Simulation summary

At the HSE level, the (11-20) surface of PbCdSnS3 (P3m1) (4.0 Å film) shows an ionization potential (IP) of 5.49 eV.
According to r²SCAN, a neutral In vacancy in a sheet of InGa3Se4 (32-atom cell) (remark: doubtful) has an ionization potential (IP) of 6.00 eV.
At the HSE level, the Bi<sub>Sn</sub> defect in a sheet of S<sub>4</sub>SnTe (substituted fraction x = 1/12) shows an ionization potential (IP) of 6.39 eV.
According to r²SCAN, Cs<sub>2</sub>F<sub>6</sub>Pt(10-10) (P-3m1) (film thickness 10.7 Å) has an ionization potential (IP) of 5.75 eV.